DFT results

a-InGaZnO₄ (low density, 4.75 g/cc), Ga atom (bonded to 4 O; 2.67 Å from the defect) at an O vacancy holding one H (charge +1; as H on metal; the missing O was bonded to 1 In and 2 Ga; nearest metals In at 2.0 Å, Ga at 2.7 Å, Ga at 2.9 Å, Zn at 3.2 Å and Zn at 3.3 Å); HSE06 on r2SCAN geometries (remark: such values missed their lab check; a learned potential made the glass; includes a lasting rearrangement of the glass); ⁷¹Ga QCC (C_Q): 28.2 MHz